Calculated properties

CoZrF6 (cobalt zirconium fluoride) (R-3) was studied in DFT (r2SCAN), where its maximum atom-resolved spin moment equals 2.717 Bohr magnetons.